Simulation summary

Q: What does PBEsol give for Mo at the Σ11 (113)[1-10] symmetric tilt grain boundary in fcc Cu (one solute atom per 0.85 nm²) (remark: the same calculation in r2SCAN missed its lab check)?
A: The min E_seg vs. substitutional solute in bulk Cu (E_seg < 0: segregation favored) is -0.20 eV.